Simulation summary

When a C atom (bonded to H, N and 2 C; one of 2 alike) of intact adsorbed SiH3(NiPr2) on clean (-111) face of HfO2 in the monoclinic phase (areal coverage of 0.76 per square nanometer) is calculated with r²SCAN+rVV10 (remark: at best metastable, as a reacted form is lower), the bond length d(C-H) is 1.09 angstrom, the bond length d(C-N) is 1.50 angstrom, the min. C-C bond distance is 1.53 angstrom, the C-C bond length (max) is 1.54 angstrom and the vertical position with respect to the top non-H surface atom prior to adsorption is 2.2 angstrom.
We ran r²SCAN+rVV10 on a surface C atom (bonded to 3 H, and to S of the adsorbate; 0.8 Å above the adsorbate-free surface's top heavy atom) beside reacted EtSH (split into C3H8S (with CH3 from the slab, with no bond to the surface) and H (on O)) on OCH3-terminated α-cristobalite SiO2(101) (4.9 OCH3/nm²) (areal coverage of 0.61 per square nanometer) (remark: other products may be lower) and found that its bond length d(C-H) is 1.09 angstrom and its C(surface)-S(adsorbate) bond distance is 1.80 angstrom.
When a C atom (bonded to 3 H and C; 3.5 Å above the adsorbate-free surface's top heavy atom; one of 3 alike) of intact adsorbed SiH2(NEt2)2 on bare β-Si3N4(0001) (coverage 0.67 per nm²) is calculated with r²SCAN+rVV10 (remark: the surface is metastable, as it has a lower form; partly dissociated, with a bond stretched by over 18%; at best metastable, as a reacted form is lower), the bond length d(C-H) is 1.09 angstrom and the r(C-C) is 1.52 angstrom.
We ran r²SCAN+rVV10 on a C atom (in C10H9Ni; bonded to H and 2 C, and to 2 Mo of the surface) of reacted NiCp2 (split into C10H9Ni (on Mo) and H (on Mo)) on adsorbate-free Mo(110) (areal coverage of 0.89 per square nanometer) (remark: other products may be lower) and found that its bond length d(C-H) is 1.10 angstrom, its min. C-C bond distance is 1.46 angstrom, its C-C bond length (max) is 1.53 angstrom, its distance from C to the nearest surface Mo atom is 2.16 angstrom, its d_max(C–Mo) to the surface is 2.63 angstrom and its vertical position with respect to the top non-H surface atom prior to adsorption is 2.0 angstrom.
When a C atom (in C2H6Al; bonded to 3 H and Al; one of 2 alike) of reacted AlMe3 (split into C2H7AlO (with OH from the slab, with no bond to the surface) and CH3 (on Si)) on dimer-reconstructed Si0.5Ge0.5(100) bearing OH on Si and H on Ge in all dimers, in an alternating left-right pattern along the row (areal coverage of 0.82 per square nanometer) is calculated with r²SCAN+rVV10 (remark: one random arrangement of the alloy; other products may be lower), the bond length d(C-H) is 1.09 angstrom, the bond length d(C-Al) is 1.95 angstrom and the vertical position with respect to the top non-H surface atom prior to adsorption is 2.6 angstrom.
We ran r²SCAN+rVV10 on a C atom (in C9H21O3Ti; bonded to H, O and 2 C; one of 3 alike) of the adsorbed product of the step O-H* + Ti(OiPr)4 → O-Ti(OiPr)3* + iPrOH on hydroxylated wurtzite ZnO(10-10), with 3.0 terminal OH, 3.0 bridging OH and 3.0 H2O per nm² (coverage 0.75 per nm²) (remark: the product may have lower forms) and found that its bond length d(C-H) is 1.10 angstrom, its bond length d(C-O) is 1.43 angstrom, its r(C-C) is 1.52 angstrom and its vertical position with respect to the top non-H surface atom prior to adsorption is 2.9 angstrom.
We ran r²SCAN+rVV10 on a C atom (in C6H14O3V; bonded to 3 H and C; one of 4 alike) of the adsorbed product of the step Si-H* + VO(OiPr)3 → Si-VO(OiPr)2* + iPrOH on dimerized Si(100) (2×1) with a monolayer of H, one on each dimer atom (areal coverage of 0.85 per square nanometer) (remark: the product may have lower forms) and found that its bond length d(C-H) is 1.09 angstrom, its r(C-C) is 1.52 angstrom and its vertical position with respect to the top non-H surface atom prior to adsorption is 4.5 angstrom.
When a C atom (bonded to 3 H and C) of intact adsorbed Si(nPr)(OMe)3 on bare, unpassivated (100) TiN (areal coverage of 0.56 per square nanometer) is calculated with r²SCAN+rVV10, the bond length d(C-H) is 1.09 angstrom, the r(C-C) is 1.52 angstrom and the vertical position with respect to the top non-H surface atom prior to adsorption is 3.9 angstrom.
We ran r²SCAN+rVV10 on a C atom (in C9H17N2Zr; bonded to H, 2 C and Zr; one of 5 alike) of the adsorbed product of the step O-H* + ZrCp(NMe2)3 → O-Zr(C5H5)(NMe2)2* + HNMe2 on amorphous Ta2O5 bearing 4.7 OH groups per square nanometer (areal coverage of 0.79 per square nanometer) (remark: one small patch, and a learned potential made the glass; the surface is metastable, as it has a lower form; the product may have lower forms) and found that its bond length d(C-H) is 1.08 angstrom, its min. C-C bond distance is 1.41 angstrom, its C-C bond length (max) is 1.42 angstrom, its bond length d(C-Zr) is 2.54 angstrom and its vertical position with respect to the top non-H surface atom prior to adsorption is 2.0 angstrom.
When a C atom (bonded to H and 2 C; C-C 1.39 Å) of intact adsorbed pyridine on bare, unpassivated (10-10) GaN (areal coverage of 1.01 per square nanometer) is calculated with r²SCAN+rVV10, the bond length d(C-H) is 1.08 angstrom and the vertical position with respect to the top non-H surface atom prior to adsorption is 4.7 angstrom.
We ran r²SCAN+rVV10 on a C atom (in C9H24N3Zr; bonded to 3 H and C; one of 3 alike) of the adsorbed product of the step O-H* + Zr(NEtMe)4 → O-Zr(NEtMe)3* + HNEtMe on (0001) face of hexagonal-phase La2O3 after hydroxylation, with OH at an areal density of 10.0 nm⁻² (areal coverage of 0.83 per square nanometer) (remark: one of several forms of this termination; the surface is metastable, as it has a lower form; the product may have lower forms) and found that its bond length d(C-H) is 1.09 angstrom, its r(C-C) is 1.53 angstrom and its vertical position with respect to the top non-H surface atom prior to adsorption is 3.8 angstrom.